{"compound": "hexagonal TiMoS2Te2", "space_group": "#187", "method": "rev-vdW-DF2", "formation energy from the elements [eV atom⁻¹]": -0.70}
{"compound": "monoclinic Ru2GeSi", "space_group": "#4", "method": "DFT-r2SCAN", "density [g/cc]": 9.181, "mean distance to the closest neighbouring atom [Å]": 2.412, "lattice constant a [Å]": 4.776, "b-axis length [Å]": 4.785, "lattice constant c [Å]": 4.794, "interaxial angle β in the conventional cell [deg]": 90.99}
{"compound": "tetragonal IrCo2Pd2", "space_group": "#85", "method": "MACE-MPA-0 (machine-learned potential)", "average volume per atom [Å3/atom]": 13.5}
{"compound": "monoclinic Rb2NbBr2I4", "space_group": "#12", "method": "vdW-DF3-opt1", "remark": "doubtful: it includes the strain energy of another functional's geometry", "formation energy from the elements [eV atom⁻¹]": -1.38}
{"compound": "monoclinic Ba2Ir3O8", "space_group": "#12", "system": "(001) biaxial strain, ε = -1.2%", "method": "DFT-r2SCAN", "average volume per atom [Å3/atom]": 15.0}
{"compound": "triclinic TaMoCo5Pt", "space_group": "#1", "method": "PET-OMat-S (machine-learned potential)", "average volume per atom [Å3/atom]": 12.5}
{"compound": "trigonal HfZr2Si2", "space_group": "#156", "method": "DFT-r2SCAN", "density [g/cc]": 6.366, "mean distance to the closest neighbouring atom [Å]": 2.606, "lattice constant a [Å]": 3.714, "lattice constant c [Å]": 18.21, "average distance from the Si site to its 6 nearest neighbors [Å]": 2.628}
{"compound": "orthorhombic MnFe5CoNi", "space_group": "#71", "system": "(001) biaxial strain, ε = -3%", "method": "PBEsol+DMFT", "largest lasting magnetic moment of any d shell in the paramagnetic regime [μB]": 1.979, "largest equal-time local magnetic moment of any d shell [μB]": 2.720}
{"compound": "triclinic CH3N3O2Se", "space_group": "#2", "method": "r2SCAN+D3(BJ)", "lattice constant a [Å]": 5.725, "b-axis length [Å]": 6.037, "lattice constant c [Å]": 7.535, "density [g/cc]": 2.399, "mean distance to the closest neighbouring atom [Å]": 1.267, "min. O–1NN distance [Å]": 1.610}
{"compound": "titania(B)", "space_group": "#12", "method": "WC", "computed smallest direct gap [eV]": 2.928, "expt.": "TiO2 (anatase, I41/amd): smallest direct gap = 3.5 eV"}
{"compound": "tetragonal Au2InBi", "space_group": "#123", "method": "LAK", "D(E) averaged from about 0.2 eV below to about 0.2 eV above EF [states/eV per atom]": 0.451, "avg. Fermi velocity vF [10⁵ m/s]": 9.683}
{"compound": "rhombohedral ZnSc2SnO6", "space_group": "#146", "method": "MACE-MPA-0 (machine-learned potential)", "lowest zone-centre optic mode frequency (negative when imaginary) [1/cm]": 91.20}